VCr (Fd-3m, #227), (111) slab, 13.3 Å thick by PBEsol → density of states within about 0.2 eV of the Fermi level 0.874 states/eV per atom
Cu2P (Fm-3m, #225), (111) slab, 15.6 Å thick by HSE06 → work function 5.11 eV